DFT results

GGA-PBE predicts that Ca2SbVO6 (space group I4/m) has a magnetization M of 0.20 μB/atom.

MACE-MPA-0 (machine-learned potential) gives aluminum tungsten carbide (Al4WC5) (space group R-3m) an elastic stiffness c11 of 288.9 GPa, an elastic stiffness c12 of 192.1 GPa, an elastic stiffness c13 of 114.6 GPa, an elastic stiffness c33 of 303.1 GPa and an elastic stiffness c44 of -79.79 GPa.